DFT results

With transition-state theory on RPBE//r2SCAN+rVV10, we obtain for the etch step (*N)3SiF + HF(g) + NH3(g) → (*N)2SiF2 + *NH + NH3(g) (HF breaking the Si-N back bond, with NH3 as the proton's relay) on a-Si3N4 surface at coverages of 4.3 nm⁻² for NH2 and 4.3 nm⁻² for NH (Si site with initial bond lengths Si-F 1.60 Å and Si-N 1.73, 1.76, 1.78 Å, breaking the 1.73 Å bond, 1.16 nm² cell) (remark: r2SCAN+rVV10 missed its lab check on barriers; a higher saddle may lie on the way; its edge-sharing tetrahedra may be unusually reactive; one patch of a glass that a learned potential made; one site of one small amorphous model; other bonds change too; the surface is metastable, as it has a lower form) a common logarithm of the rate coefficient in s⁻¹ for crossing the barrier from the adsorbed state at 25 °C of -11.0, a common logarithm of the rate coefficient in s⁻¹ for crossing the barrier from the adsorbed state at 250 °C of -1.1 and a common logarithm of the rate coefficient in s⁻¹ for crossing the barrier from the adsorbed state at 600 °C of 4.2. With transition-state theory on RPBE//r2SCAN+rVV10, we obtain for the reaction O-SiCl3* + H2O + H2O → O-SiCl2(OH)* + HCl + H2O (co-reactant's ligand exchange; following O-H* + SiCl4 → O-SiCl3* + HCl; the grafted Si is bonded to one O of the surface) on α-cristobalite SiO2(101) with single silanols (one OH per surface Si) at 4.9 per nm² (1.63 nm² supercell) (remark: r2SCAN+rVV10 missed its lab check on barriers; a higher saddle may lie on the way; the products lie above the transition state) a log10 of the rate coefficient in s⁻¹ for crossing the barrier out of the adsorbed state at 100 °C of 1.4, a log10 of the rate coefficient in s⁻¹ for crossing the barrier out of the adsorbed state at 200 °C of 3.5, a log10 of the rate coefficient in s⁻¹ for crossing the barrier out of the adsorbed state at 300 °C of 4.9 and a log10 of the rate coefficient in s⁻¹ for crossing the barrier out of the adsorbed state at 400 °C of 5.9. With transition-state theory on rev-vdW-DF2//r2SCAN+rVV10, we obtain for the reaction C (second layer) + Si (top layer) → C (top layer) + Si (second layer) (direct exchange between the top two layers; the two bonded atoms swap places directly, with no adatom or vacancy to help) on strained Si(001)-2x1:Cl (−1.5% in-plane, negative for compression) (2.29 nm² supercell) (remark: not checked against measurements) a log10 of the rate constant in s⁻¹ at 400 °C of -10.6, a log10 of the rate constant in s⁻¹ at 600 °C of -5.1, a log10 of the rate constant in s⁻¹ at 800 °C of -1.6 and a log10 of the rate constant in s⁻¹ at 1000 °C of 0.8. Calculations on the etch step (*Si)2(*SiH)SiH + H2O(g) + H2O(g) → (*Si)2SiH(OH) + *SiH2 + H2O(g) (H2O breaking the Si-Si dimer bond, with a second H2O as the proton's relay) on Si(100) 2×1 with both atoms of every dimer bearing one H (1.18 nm² supercell) with transition-state theory on rev-vdW-DF2//r2SCAN+rVV10 (remark: r2SCAN+rVV10 missed its lab check on barriers) yield a log10 of the unimolecular rate constant in s⁻¹ at 25 °C, adsorbed state to transition state of -7.4, a log10 of the unimolecular rate constant in s⁻¹ at 250 °C, adsorbed state to transition state of 0.0 and a log10 of the unimolecular rate constant in s⁻¹ at 600 °C, adsorbed state to transition state of 3.8.